- (211) Si surface (Fd-3m), 18.9 Å slab, relaxed in the 1×1 cell, a cut that shares one atomic plane's atoms between the two sides: r²SCAN (remark: may depend on the slab's thickness; the slab may have begun to change phase, so it may depend on the thickness; may be a surface state) ionization potential (IP) of the highest occupied state 4.94 eV